DFT results

orthorhombic FePI (space group No. 31), +2% uniaxial strain along [010], other dimensions held | MACE-MPA-0 (machine-learned potential) (remark: doubtful: it relaxed to a cell whose proportions differ from the given one's by over 8%) | lowest zone-centre optic mode frequency (negative when imaginary) 60.63 cm^-1